Task: estimate the r²SCAN+rVV10 with HSE06 band edges result for a Sn dopant on a Bi site in monoclinic Bi$_2$O$_2$Se (bismuth oxyselenide) (C2/c).
Answer: (-1/+1) transition level above the valence band 1.17 eV and (-1/+1) transition level below the conduction band 0.45 eV

Task: estimate the hybrid DFT (HSE06) result for the complex formed by Zn on the Ga site and a Sn dopant on a Ga site in monoclinic InGaZnO$_4$ (IGZO) (P2/m) (alloy in an ordered configuration).
Answer: E$_{bind}$ (p-type limit, E$_F$ = E$_v$, positive = bound) 0.06 eV, E$_{bind}$ (E$_F$ = E$_v$ + E$_g$/2, positive = bound) 0.55 eV, E$_{bind}$ (n-type limit, E$_F$ = E$_c$, positive = bound) 0.55 eV and E$_{bind}$ (neutral defects, positive = bound) 2.92 eV

Q: What does DFT (r2SCAN) give for a (010)-oriented surface of orthorhombic BaMg$_2$Ti$_2$O$_7$ (Imm2) (TiO$_2$ termination above O, from the bulk band edges)?
A: The valence band maximum below the vacuum level is 5.9 eV.

Task: estimate the hybrid DFT (HSE06) result for the complex formed by a F dopant on an O site and a B dopant on a Be site in wurtzite beryllia (remark: B_Be–F_O(-4) can rearrange into a lower defect; B_Be–F_O(-4) may not be converged; B_Be–F_O can rearrange into a lower defect; shallow levels aren't counted).
Answer: minimum stable charge -4 e

Q: What does DFT (r2SCAN) give for a neutral Hg vacancy in stannite Cu$_2$HgGeS$_4$ (Hg-rich conditions)?
A: The formation energy E$_f$ is 0.7 eV.

Task: estimate the DFT (r2SCAN) result for a (111)-oriented surface of triclinic Hf$_7$TiO$_{16}$ (P-1) (4 O termination above 4 O and 4 O, from the bulk band edges).
Answer: valence band maximum below the vacuum level 7.2 eV

Task: estimate the DFT (r2SCAN) result for the (011) surface of Dy2Ni2Al (Immm) (ending in Dy over Ni).
Answer: direction-averaged surface stress (tensile positive) 1.6 N/m

Task: estimate the r²SCAN with HSE06 band edges result for a N dopant on an O site in triclinic NdMoO$_4$Br (P-1) (site multiplicity 2, Wyckoff letter i, coordinates 0.19, 0.43, 0.7) (remark: further charges may be stable).
Answer: ZPL energy for electron capture by the 0 charge state 1.94 eV, structural relaxation energy after a defect of charge 0 captures an electron 1.01 eV, average phonon energy for electron capture in charge state 0 24 meV, lower bound on the Huang–Rhys factor S for electron capture in charge state 0 42.8, classical nonradiative multiphonon (NMP) barrier for electron capture in charge state 0 0.21 eV and peak emission energy E$_{em}$ for electron capture at charge 0 (if radiative) 0.93 eV